| Formula | Symmetry | Case | Functional | Remark | Result |
|---|---|---|---|---|---|
| niobium platinum silicide (Nb₂PtSi₂) | Immm, no. 71 | - | MS-PBEl | - | computed band gap 0.00 eV |
| Y₄O₄IBr₃ | Cm, no. 8 | - | MACE-MPA-0+D3(BJ) (machine-learned potential) | - | volume 21.8 Å³/atom |
| cesium scandium chloride (Cs₂ScCl₅) | P4/mmm, no. 123 | - | r²SCAN | - | volume 35.7 Å³/atom |
| SrYIr₄ intermetallic | F4̄3m, no. 216 | - | PET-MAD-S 1.6 (machine-learned potential) | - | volume 18.4 Å³/atom |
| tantalum molybdenum nitride (TaMo₃N₄) | P3̄m1, no. 164 | - | MACE-MPA-0 (machine-learned potential) | - | lowest optical phonon at the zone centre (negative if imaginary) 91.28 cm⁻¹ |
| LiHfRhSn intermetallic | F4̄3m, no. 216 | - | DD-r2SCANH | - | computed smallest direct gap 2.287 eV |
| tantalum selenide (Ta₂Se₃) | P2₁/m, no. 11 | - | r2SCAN-L | - | volume 20.5 Å³/atom |
| TlPS2Se2 | P1 | - | GGA-PBEsol | - | formation energy -0.15 eV/atom |
| Zr2AgAs4 | P-4m2 | - | r²SCAN | without LO-TO splitting | highest zone-center phonon 225 cm-1 |
| scandium silver gallium sulfide (ScAg₂GaS₄) | I4̄, no. 82 | - | GGA-PBEsol | - | static dielectric constant 10.0 |
| CsHO | Cmc2₁, no. 36 | biaxially strained by +3% in the (001) plane, cell otherwise fixed | r²SCAN | - | mean distance to the nearest neighbour 1.668 Å; shortest distance from H to its first shell of neighbours 0.969 Å; longest distance from H to its first shell of neighbours 0.969 Å |
| gallium vanadium oxide (GaVO₄) | Cmcm, no. 63 | - | N12 | doubtful | electron effective mass 3.82 m_e |
| delafossite AgAlO2 | R-3m | at 12 GPa | GGA-PBEsol | doubtful: the k-mesh, or the interpolation on it, may be too coarse | mean linear thermal expansion coefficient at 300 K 4.530 10⁻⁶/K; mean Grüneisen parameter at 300 K 1.052 |
| Sn₃GeO₈ | R3̄, no. 148 | - | HISS+SOC | - | computed band gap 3.74 eV |
| zirconium titanium silicide (ZrTiSi) | P4/nmm, no. 129 | - | r2SCAN+D3(BJ) | - | density of states within about 0.4 eV of the Fermi level 0.766 states/eV per atom |
| CdAl4As4S | R3m | +1% biaxial strain in the (10-10) plane | GGA-PBEsol | - | strain normal to the (10-10) plane -0.734 % |
| scandium titanium oxide (Sc₂TiO) | Cmmm, no. 65 | - | BEEF-vdW | - | computed band gap 0.00 eV |
| MgTiRuIr intermetallic | F4̄3m, no. 216 | - | OFR2 | - | volume 14.4 Å³/atom |
| NaIF₂ | P6₃/mmc, no. 194 | - | PBEsol+D3(BJ) | without LO-TO splitting | highest zone-center phonon 477 cm-1 |
| lanthanum rhodium gallium germanide (LaRh₂GaGe) | I4mm, no. 107 | - | r2SCAN+SOC | - | volume 18.8 Å³/atom |
| lanthanum copper antimonide (LaCuSb) | P6̄m2, no. 187 | - | GGA-PBEsol | - | bulk modulus 82 GPa |
| Ti2TaMo3 | Cmmm | -1% uniaxial strain along [100] | r²SCAN | - | lattice constant a 4.482 Å; lattice constant b 13.48 Å; lattice constant c 3.184 Å; density 9.744 g/cm³; mean distance to the nearest neighbour 2.731 Å; shortest distance from Ta to its first shell of neighbours 2.749 Å |
| magnesium zinc telluride (MgZn₂Te₃) | Cmc2₁, no. 36 | - | r²SCAN | - | computed smallest direct gap 2.104 eV |
| Cs2AgAuTe2 | P-6m2 | - | HSE | without LO-TO splitting | highest zone-center phonon 137 cm-1 |